{"formula": "LaNiO3", "sg": "Imma", "case": "Mg substituting for Ni, 1 in 8", "xc": "PBEsol", "remark": "doubtful: two programs disagree under PBEsol", "net spin magnetisation per cell [μB]": 0.957}
{"formula": "wurtzite CdSe", "sg": "P6_3mc, #186", "case": "substitutional Ti impurity at the Cd site, 5.56% Ti", "xc": "r2SCAN", "remark": "doubtful: the moment doesn't fit the electron count, so bands are partly filled on this k-mesh", "net spin magnetisation per cell [μB]": 1.75, "largest local magnetic moment (spin contribution) [μB]": 1.426}
{"formula": "tetragonal Ba4Bi3KO", "sg": "I4/mcm, #140", "case": "neutral vacancy on the Ba sublattice (site 2 of 2), 36-atom cell", "xc": "TM", "remark": "doubtful: the moment doesn't fit the electron count, so bands are partly filled on this k-mesh", "net spin magnetisation per cell [μB]": 1.898, "largest local magnetic moment (spin contribution) [μB]": 0.148}
{"formula": "rhombohedral I2RbTl", "sg": "R3m, #160", "case": "substitutional Pb impurity at the Tl site, 1 in 7", "xc": "optB86b-vdW", "net spin magnetisation per cell [μB]": 0.999, "largest local magnetic moment (spin contribution) [μB]": 0.421}
{"formula": "chalcopyrite AlCuS2", "case": "substitutional vanadium impurity at the Cu site, 1 in 10", "xc": "LDA", "net spin magnetisation per cell [μB]": 4, "largest local magnetic moment (spin contribution) [μB]": 3.490}
{"formula": "rhombohedral ordered K0.5Na0.5HgBr3", "sg": "R-3, #148", "case": "neutral vacancy on the Hg sublattice, 40-atom cell", "xc": "PBEsol", "net spin magnetisation per cell [μB]": 2, "largest local magnetic moment (spin contribution) [μB]": 0.148}
{"formula": "Li2FeAlO4", "sg": "Pmn21", "case": "neutral Fe-on-Al antisite, 32-atom cell", "xc": "PBEsol", "net spin magnetisation per cell [μB]": 25, "largest local magnetic moment (spin contribution) [μB]": 3.937}
{"formula": "monoclinic InN7Sc4Y2", "sg": "C2/m, #12", "case": "neutral vacancy on the Sc sublattice (site 1 of 2), 42-atom cell", "xc": "r2SCAN+rVV10", "remark": "doubtful: the moment doesn't fit the electron count, so bands are partly filled on this k-mesh", "net spin magnetisation per cell [μB]": 2.213, "largest local magnetic moment (spin contribution) [μB]": 0.342}
{"formula": "trigonal PtS6SnZr", "sg": "P3m1, #156", "case": "substitutional Sb impurity at the S site (site 2 of 6), 1 in 24", "xc": "r2SCAN+D3(BJ)", "remark": "doubtful", "net spin magnetisation per cell [μB]": 0.375, "largest local magnetic moment (spin contribution) [μB]": 0.137}
{"formula": "orthorhombic Ba3O9SnTi2", "sg": "Cmm2, #35", "case": "neutral vacancy on the Ti sublattice, 30-atom cell", "xc": "r2SCAN+D3(BJ)", "net spin magnetisation per cell [μB]": 4, "largest local magnetic moment (spin contribution) [μB]": 0.701}
{"formula": "Ga7AlAs8", "sg": "Fmm2", "case": "Ti substituting for Ga (site 1 of 3), 1 in 21", "xc": "r2SCAN", "net spin magnetisation per cell [μB]": 1, "largest local magnetic moment (spin contribution) [μB]": 0.827}
{"formula": "orthorhombic BrF2K3", "sg": "Immm, #71", "case": "substitutional Te impurity at the Br site, 1 in 5", "xc": "r2SCAN+D4", "net spin magnetisation per cell [μB]": 1, "largest local magnetic moment (spin contribution) [μB]": 0.746}